First-principles data

[r2SCAN+rVV10] Cu2O(100) with 5.6 bridging OH per nm² (a model of copper's native oxide), reaction C5H7O2* + H2 → Hacac + H* at a full inhibitor layer of acetylacetone (enol) (bound by Hacac + OH* → C5H7O2* + H2O; 2.8 per nm²), 1.43 nm² cell: zero-point correction to the transition-state energy (relative to the separated reactants) = 0.09 eV
[r2SCAN+rVV10] low-k organosilicate glass (SiCOH) with a 2:3 CH3:Si ratio (Si27C18O45H54 supercell), reaction Si-O + HBr → Si-Br + H-O of one molecule with one Si-O bond, at one 1.62 Å bond picked as typical, with the attacked Si bonded to 4 O, and the leaving O to 2 Si at an angle of 139° to the bond (remark: the glass is a bond-switching model; rough, as the saddle's unstable mode wasn't resolved): zero-point correction to the transition-state energy (relative to the free gas and the empty glass) = 0.11 eV
[r2SCAN+rVV10] amorphous Si40O70 cell representing SiOₓ at x = 1.75, reaction Si-O + HF → Si-F + H-O of one molecule with one Si-O bond, at one 1.62 Å bond picked as typical, with the attacked Si bonded to 4 O, and the leaving O to 2 Si at an angle of 135° to the bond (remark: the glass is a bond-switching model; the attacked bond doesn't fully break; a higher saddle may lie on the way): zero-point correction to the transition-state energy (relative to the free gas and the empty glass) = 0.04 eV
[r2SCAN+rVV10] Si(100)-(2×1), with one Cl on each dimer atom, etch step Cl(g) → Cl (on its neighbour Si), with the surface's Ge-Si (the named bond) parted (the first reaction of Cl• near the Ge-Si dimer bond of (*Si)2(*SiCl)GeCl; Ge in place of the reacting Si atom), 1.18 nm² cell (remark: its electronic state is in doubt; the etchant has already bound at the start; the saddle may be that of another motion; without the halogen atom's spin-orbit coupling): zero-point correction to the transition-state energy (relative to the separated reactants) = 0.01 eV